compound & case & method & remark & log10 of the uptake rate on Pt(111) over that on SiO2 (150 °C) \\
\hline
Pt(111) (clean) vs. a-SiO2 (4.1 OH nm⁻²) & initial uptake of tricarbonyl(trimethylenemethane)ruthenium after the inhibitor trimethoxy(propyl)silane (100 Pa; a layer with a one-molecule gap in each cell wherever it stays), precursor supplied at 10 Pa & transition-state theory on optB88-vdW//r²SCAN+rVV10 (no better than guessing on published processes) & r2SCAN+rVV10 missed its lab check on sticking probabilities; first steps on ideal surfaces, not a film's selectivity; one patch of a glass that a learned potential made; the reference surface relaxed to a lower form; the slab has a lower form; this approach missed its lab check on selectivity; uptake on Pt(111) is rough & 4.6 \\